Computed values

crystal; space group; case; theory; calculated band gap [eV]
(110)-oriented Co7 Ir1 Ni2 surface; No. 12; 9.8 Å slab; DFT (PBEsol); 0.00